First-principles data

Task: estimate the r2SCAN result for diffusion of the Ti vacancy along the Σ11 (113)[1-10] symmetric tilt grain boundary in rock-salt TiN (remark: not checked against measurements; not relaxed in its magnetic state).
Answer: migration barrier (along [1-10]) 1.29 eV, migration barrier in the easiest direction minus the bulk's -2.58 eV and migration barrier in the easiest direction minus the bulk's, plus the segregation energy -2.98 eV

Q: What does optB86b-vdW on r²SCAN geometries give for interstitial Hf diffusion in cubic WN (space group Pm3̄m, No. 221) (remark: not checked against measurements; a lower path may be missing)?
A: The migration barrier (in all three dimensions) is 6.17 eV and the solution energy at the highest saddle (against bulk Hf) is 4.65 eV.

Task: estimate the r2SCAN result for Y migration by the vacancy mechanism in NiAl (space group Pm-3m) (starting from Y on Ni's site and a vacancy of Ni, whose lowest pair has Y moved to Al's site) (remark: not checked against measurements; an upper bound; activation energies built on it missed their lab check).
Answer: migration barrier (in all three dimensions) 2.78 eV and top of the highest hop in which the guest moves (above the lowest guest-vacancy pair) 0.78 eV

Q: What does optB86b-vdW on r²SCAN geometries give for interstitial In diffusion in cubic TaC (space group Fm3̄m, No. 225) (remark: not checked against measurements)?
A: The migration barrier (in all three dimensions) is 3.48 eV, the solution energy at the highest saddle (against bulk In) is 16.04 eV, the energy of the true interstitial above the lowest form, where it takes a host atom's site is 1.98 eV and the migration barrier as a true interstitial, never resting on a host atom's site is 1.50 eV.

Q: What does RPBE on r²SCAN geometries give for Co migration by the vacancy mechanism in RhAl (space group Pm-3m) (on Al's site, paired with a vacancy of Al) (remark: not checked against measurements; activation energies built on it missed their lab check)?
A: The migration barrier (in all three dimensions) is 2.23 eV and the top of the highest hop in which the guest moves (above the lowest guest-vacancy pair) is 2.23 eV.

Q: What does r2SCAN give for diffusion of the pair of substitutional Sb and a vacancy on Si sites along the (103)[010] symmetric tilt grain boundary in C11b WSi2 (remark: not checked against measurements)?
A: The migration barrier (along [010]) is 1.83 eV, the migration barrier (along [-301]) is 2.61 eV, the migration barrier in the easiest direction minus the bulk's is 0.77 eV and the migration barrier in the easiest direction minus the bulk's, plus the segregation energy is -0.43 eV.

Task: estimate the r2SCAN result for interstitial Mg diffusion in hexagonal HfB₂ (space group P6/mmm, No. 191) (remark: not checked against measurements).
Answer: migration barrier (within the (001) plane) 2.53 eV, migration barrier (in all three dimensions) 3.20 eV, energy of the true interstitial above the lowest form, where it takes a host atom's site 2.00 eV and migration barrier as a true interstitial, never resting on a host atom's site 0.54 eV

Task: estimate the PBEsol on r²SCAN geometries result for Ag diffusion by exchange with a vacancy in hexagonal NbN (space group P6̄m2, No. 187) (on the N sublattice, in a pair with one N vacancy) (remark: not checked against measurements; an upper bound; activation energies built on it missed their lab check).
Answer: migration barrier (within the (001) plane) 2.82 eV, upper bound on the migration barrier (in all three dimensions) 4.35 eV and top of the highest hop in which the guest moves (above the lowest guest-vacancy pair) 1.20 eV

Q: What does optB86b-vdW on r²SCAN geometries give for interstitial Ti diffusion in cubic RuSi (space group Pm3̄m, No. 221) (remark: not checked against measurements)?
A: The migration barrier (in all three dimensions) is 2.05 eV, the solution energy at the highest saddle (against bulk Ti) is 7.18 eV, the energy of the true interstitial above the lowest form, where it takes a host atom's site is 1.66 eV and the migration barrier as a true interstitial, never resting on a host atom's site is 0.61 eV.

Task: estimate the RPBE result for diffusion of the pair of substitutional Mo and a vacancy on Al sites along the Σ5 (310)[001] symmetric tilt grain boundary in CsCl-type IrAl (remark: not checked against measurements).
Answer: migration barrier (along [1-30]) 4.59 eV

Q: What does optB86b-vdW on r²SCAN geometries give for Ge diffusion by exchange with a vacancy in cubic Ni₃Si (space group Pm3̄m, No. 221) (begun from Ge on an Ni site and an Ni vacancy, lowest pair configuration with Ge relocated to an Si site) (remark: not checked against measurements; an upper bound; activation energies built on it missed their lab check)?
A: The migration barrier (in all three dimensions) is 1.01 eV and the top of the highest hop in which the guest moves (above the lowest guest-vacancy pair) is 0.81 eV.

Q: What does r2SCAN give for Cr migration by the interstitial mechanism in NbSi2 (space group P6222) (remark: not checked against measurements)?
A: The migration barrier (along [001]) is 1.77 eV, the migration barrier (in all three dimensions) is 1.81 eV and the solution energy at the highest saddle (against bulk Cr) is 4.73 eV.

Task: estimate the RPBE result for diffusion of the interstitial H along the coincidence interface of C54 TiSi2(001) with Ru(0001) (matched at 1:3 surface cells, rotated by 29.9°, Ru strained by 2% and 1.4%, with a the shortest axis and c the longest) (remark: the same calculation in r2SCAN missed its lab check; an idealized interface; the defect probably lies lower away from the interface).
Answer: migration barrier (along [110]) 0.37 eV, migration barrier (in the plane, perpendicular to [110]) 0.37 eV, migration barrier in the easiest direction minus the bulk's -0.02 eV and migration barrier in the easiest direction minus the bulk's, plus the segregation energy -0.13 eV

Task: estimate the optB86b-vdW on r²SCAN geometries result for Fe diffusion by exchange with a vacancy in hexagonal Ti₅Si₃ (space group P6₃/mcm, No. 193) (on the Ti sublattice, in a pair with one Ti vacancy) (remark: not checked against measurements; a lower path may be missing; activation energies built on it missed their lab check).
Answer: migration barrier (along [001]) 2.59 eV, upper bound on the migration barrier (in all three dimensions) 2.62 eV and top of the highest hop in which the guest moves (above the lowest guest-vacancy pair) 2.59 eV

Task: estimate the PBEsol result for V migration by the interstitial mechanism in cubic Y2O3 (space group Ia-3) (path: the lowest for long-range travel, charge +2) (remark: not checked against measurements).
Answer: migration barrier 2.33 eV and migration volume (positive if pressure raises the barrier) 4.0 Å³

Q: What does RPBE on r²SCAN geometries give for vanadium diffusion by exchange with a vacancy in orthorhombic TiSi₂ (space group Cmcm, No. 63) (substituting for Ti, with an Ti vacancy partner, cell setting a < c < b) (remark: not checked against measurements; an upper bound; activation energies built on it missed their lab check)?
A: The migration barrier (along [001]) is 4.53 eV, the upper bound on the migration barrier (within the (010) plane) is 5.11 eV, the upper bound on the migration barrier (in all three dimensions) is 6.07 eV and the top of the highest hop in which the guest moves (above the lowest guest-vacancy pair) is 4.36 eV.